Simulation summary

[r²SCAN] Cd6S5Se (space group #146), neutral S vacancy (site 3 of 3), pure-element reservoirs, 24-atom supercell: defect formation enthalpy ΔHf = 3.21 eV
[MS1] TiHfO4 (space group #30), neutral Hf on the Ti site, pure-element reservoirs, 24-atom supercell (remark: doubtful: it includes the strain energy of another functional's geometry): defect formation enthalpy ΔHf = -1.24 eV